DFT results

compound & symmetry & system & theory & remark & mean electron effective mass [m_e] \\
\hline
Ca3SSe2 & P3m1 & - & RPBE & - & 0.60 \\
Ba2ZnGe2O7 & P-421m & - & LDA & - & 0.37 \\
MgAl2HfO6 & P4/mmm & - & r²SCAN+rVV10 & doubtful & 0.69 \\
ordered Na0.25Li1.75O & Cm & (010) biaxial strain, ε∥ = +1%, ε⊥ = 0 & PBEsol & - & 0.64 \\
TiSi3O8 & C2/m & under biaxial strain of +0.75% in the (010) plane & PBE & doubtful & 2.50 \\
ordered AlAs0.5Sb0.5 & Cm & - & mBJ & - & 0.17 \\
ordered In0.5Al1.5O3 & R3 & - & PBE & - & 0.35 \\
CsRbLi4Cl6 & C2/m & under biaxial strain of -0.5% in the (001) plane & PBE & - & 0.44 \\
InGaO3 II & - & under uniaxial strain of +3% in the [0001] direction & PBEsol & - & 0.18 \\
ordered Cd0.6Zn0.4S0.6Se0.4 & R3m & - & PBEsol & - & 0.10 \\
ordered In0.25Al0.75P0.5As0.5 & Pmm2 & - & WC & - & 0.29 \\
SnGeSi4N8 & Pm & - & GFN1-xTB (tight binding) & - & 1.51 \\